Simulation summary

Q: What does HSE give for neutral V_Ir (site 3 of 3) in MoIr5Al4 in P4/mmm, tetragonal (simulation box of 40 atoms)?
A: The near-Fermi-level density of states (DOS, window half-width ≈ 0.4 eV) is 0.165 states/eV per atom.

Task: estimate the MGGAC result for a neutral N vacancy (next to 3 Ga and 1 In) in InGa6AlN8 in F-43m (32-atom cell).
Answer: total magnetization of the cell 0.901 μ_B and highest spin magnetic moment among all atomic sites 0.117 μ_B

Task: estimate the vdW-DF2 result for Rb2CdSbH(010) surface in P21/m, monoclinic (slab thickness = 4.7 Å).
Answer: computed VBM–CBM gap 0.89 eV

Task: estimate the r²SCAN result for Si_In in tetragonal Rb2KInF6 (1 in every 4 substituted).
Answer: ΔE_sub -0.39 eV